Pt₂SnHfSe₈ in C2/m, monoclinic, Hf_Pt⁰ defect, 24-atom cell; LDA; mean density of states in a window of roughly ±0.4 eV centred on E_F 0.244 states/eV per atom